Calculated properties

Q: What does DFT (r2SCAN) give for a nanosheet of NbSn2S6?
A: The WF is 6.15 eV.

Q: What does DFT (PBEsol) give for a (010)-oriented Pt5Cu surface [Cmmm] (t_film = 5.8 Å)?
A: The WF is 5.80 eV.

Q: What does DFT (r2SCAN) give for a (100)-cut slab of Hf5C4N (parent-cubic {310} orientation, thickness of about 11 Å, with replacement of the outermost carbon by boron)?
A: The WF is 4.08 eV.

Task: estimate the hybrid DFT (HSE06) result for a (11-20)-oriented ScAgGe surface [P-6m2] (t_film = 6.5 Å).
Answer: WF 4.23 eV

Q: What does DFT (PBEsol) give for the (100) surface of NpRu2Si2 [I4/mmm] (8.2 Å film)?
A: The WF is 4.41 eV.

Q: What does HSE12s give for a (001)-oriented PoSe3 surface [Im-3m] (t_film = 17.6 Å) (remark: doubtful)?
A: The WF is 5.53 eV.

Q: What does DFT-LDA give for the (100) surface of Sc2PdSi2 [P4/mbm] (12.6 Å film)?
A: The WF is 3.84 eV.

Q: What does DFT-LDA give for the (101) surface of ScZrTe [P4/nmm] (10.9 Å film)?
A: The WF is 3.37 eV.

Q: What does hybrid DFT (HSE06) give for a (100)-oriented ScAlGe surface [Cmcm] (t_film = 5.9 Å)?
A: The WF is 3.85 eV.

Task: estimate the BLYP result for the (101) surface of Y5Ag [P4/mmm] (13.6 Å film).
Answer: WF 1.96 eV

Task: estimate the r2SCAN+SOC result for a (10-10)-oriented Y3RuAl3Sn2 surface [P-62m] (t_film = 6.2 Å).
Answer: WF 3.69 eV

Task: estimate the optPBE-vdW result for a sheet of PdTa2Te6 [C2/m] (2 layers).
Answer: WF 4.89 eV

Q: What does hybrid DFT (HSE06) give for a (100)-oriented Ag8Sb surface [I4/mmm] (t_film = 17.4 Å)?
A: The WF is 3.95 eV.

Q: What does DFT (r2SCAN) give for a (11-20)-oriented La2PtSe surface [P6_3/mmc] (t_film = 8.2 Å)?
A: The WF is 2.92 eV.

Q: What does SCAN+rVV10 give for a (11-20)-oriented ScAl2Si2 surface [P-3m1] (t_film = 10.3 Å)?
A: The WF is 4.28 eV.

Task: estimate the DFT (r2SCAN) result for the (100) surface of AgAl [P4/mmm] (10.0 Å film).
Answer: WF 4.23 eV